Ca replacing Al paired with Zn replacing Al in corundum (Al2O3) (charge -1, spin 1/2, about C1 symmetry, nucleus: O with 3 Al at 1.85 to 1.97 Å, with the most spin) was studied in DD-PBE0 on HSE06 geometries, where its isotropic part of the ¹⁷O hyperfine tensor equals -71.5 MHz, its anisotropic ¹⁷O hyperfine coupling constant b (A∥ = a + 2b) equals -83.6 MHz, its ¹⁷O quadrupole coupling constant equals -8.05 MHz and its Voronoi spin population of the atom equals 0.506 electrons.

Within hybrid DFT (HSE06), an interstitial Ru atom in α-NbO2 (I41/a) (remark: this charge state isn't settled) is found to have a distance between Ru and its nearest neighbor O in the +6 charge state of 1.96 angstrom, a distance between Ru and its nearest neighbor O in the +4 charge state of 2.03 angstrom and a distance between Ru and its nearest neighbor O in the 0 charge state of 1.99 angstrom.